Zn<sub>3</sub>CdTeSe<sub>2</sub>S (space group Cm, no. 8)
functional: rSCAN
remark: doubtful: it includes the strain energy of another functional's geometry
excess enthalpy over a mechanical mixture of P-42m Zn<sub>4</sub>TeSe<sub>2</sub>S and P-42m Cd<sub>4</sub>TeSe<sub>2</sub>S: 13.32 meV atom⁻¹